Q: What does r2SCAN+rVV10 give for a HfO2(011) [Pbca]/hexagonal WN(0001) junction (remark: an idealized interface; this method failed its lab check)?
A: The inverse interface capacitance with relaxed ions is 0.0 m²/F and the added equivalent oxide thickness with relaxed ions is 0.0 Å.

Q: What does r2SCAN+rVV10 give for a trigonal Mg(OH)2(0001)/cubic Fe(110) junction (remark: an idealized interface; this method failed its lab check)?
A: The inverse interface capacitance with relaxed ions is -1.4 m²/F and the added equivalent oxide thickness with relaxed ions is -0.5 Å.

Q: What does r2SCAN+rVV10 give for an orthorhombic YScO3(001)/hexagonal WC(10-11) junction (remark: an idealized interface; this method failed its lab check)?
A: The inverse interface capacitance with relaxed ions is -0.7 m²/F and the added equivalent oxide thickness with relaxed ions is -0.2 Å.

Q: What does r2SCAN+rVV10 give for Cmc21 Si2N2O(110) on Fm-3m TaC(100) (remark: an idealized interface; this method failed its lab check)?
A: The inverse interface capacitance with relaxed ions is -2.6 m²/F and the added equivalent oxide thickness with relaxed ions is -0.9 Å.

Q: What does r2SCAN+rVV10 give for a rhombohedral YOF(0001)/cubic TaC(100) junction (remark: an idealized interface; this method failed its lab check)?
A: The inverse interface capacitance with relaxed ions is 0.4 m²/F and the added equivalent oxide thickness with relaxed ions is 0.1 Å.

Q: What does r2SCAN+rVV10 give for Fm-3m HfO2(111) on monolayer WS2 (remark: it rests on a soft mode; an idealized interface; this method failed its lab check)?
A: The inverse interface capacitance with relaxed ions is 11.2 m²/F and the added equivalent oxide thickness with relaxed ions is 3.9 Å.

Q: What does r2SCAN+rVV10 give for a tetragonal MgF2(100)/cubic HfN(100) junction (remark: an idealized interface; this method failed its lab check)?
A: The inverse interface capacitance with relaxed ions is 0.6 m²/F and the added equivalent oxide thickness with relaxed ions is 0.2 Å.

Task: estimate the r2SCAN+rVV10 result for a HfO2(011) [Pbca]/cubic Ag(111) junction (remark: an idealized interface; this method failed its lab check).
Answer: inverse interface capacitance with relaxed ions 0.7 m²/F and added equivalent oxide thickness with relaxed ions 0.2 Å

Q: What does r2SCAN+rVV10 give for P-3m1 La2O3(0001) on Im-3m W(111) (remark: an idealized interface; this method failed its lab check)?
A: The inverse interface capacitance with relaxed ions is 0.8 m²/F and the added equivalent oxide thickness with relaxed ions is 0.3 Å.

Q: What does r2SCAN+rVV10 give for a cubic SrF2(111)/hexagonal Co(0001) junction (remark: an idealized interface; this method failed its lab check)?
A: The inverse interface capacitance with relaxed ions is -0.3 m²/F and the added equivalent oxide thickness with relaxed ions is -0.1 Å.

Q: What does r2SCAN+rVV10 give for P-3m1 Mg(OH)2(0001) on P63/mmc Ru(0001) (remark: an idealized interface; this method failed its lab check)?
A: The inverse interface capacitance with relaxed ions is -7.1 m²/F and the added equivalent oxide thickness with relaxed ions is -2.4 Å.

Q: What does r2SCAN+rVV10 give for P42/nmc HfO2(001) on Fm-3m Cu(100) (remark: an idealized interface; this method failed its lab check)?
A: The inverse interface capacitance with relaxed ions is 1.1 m²/F and the added equivalent oxide thickness with relaxed ions is 0.4 Å.

Task: estimate the r2SCAN+rVV10 result for a cubic C(111)/hexagonal WN(0001) junction (remark: an idealized interface; this method failed its lab check).
Answer: inverse interface capacitance with relaxed ions -3.2 m²/F and added equivalent oxide thickness with relaxed ions -1.1 Å

Q: What does r2SCAN+rVV10 give for P4/nmm LaOCl(001) on Im-3m Nb(110) (remark: an idealized interface; this method failed its lab check)?
A: The inverse interface capacitance with relaxed ions is -1.1 m²/F and the added equivalent oxide thickness with relaxed ions is -0.4 Å.

Task: estimate the r2SCAN+rVV10 result for a cubic Lu2O3(110)/cubic Au(110) junction (remark: an idealized interface; this method failed its lab check).
Answer: inverse interface capacitance with relaxed ions 0.2 m²/F and added equivalent oxide thickness with relaxed ions 0.1 Å

Task: estimate the r2SCAN+rVV10 result for a cubic SrF2(110)/cubic Pd(110) junction (remark: an idealized interface; this method failed its lab check).
Answer: inverse interface capacitance with relaxed ions 0.7 m²/F and added equivalent oxide thickness with relaxed ions 0.2 Å